Simulation summary

r2SCAN predicts that FeCo₄Al₅ (P4/mmm) has a magnetic moment of 0.03 μB/atom.

PET-OMat-S (machine-learned potential) predicts that Co₈Fe₄AlSi₃ (Pm3̄m) ((001)-plane biaxial strain: +3%) has a cell volume per atom of 11.5 Å^3/atom.

PBEsol predicts that Ni₄Pt₄Cu (I4/mmm) ((110)-plane biaxial strain: -1.5%) has an average DOS within approximately ±0.2 eV of the Fermi level of 1.613 states/eV per atom, a spin polarization around the Fermi energy of -51.43 %, a highest spin magnetic moment among all atomic sites of 0.626 μ_B, an E_strain of 4.587 meV/atom and an average in-plane stress (tensile positive) of -3.998 GPa.

SCAN predicts that Be3HgTe4 (P-43m) has a cell volume per atom of 25.1 Å^3/atom.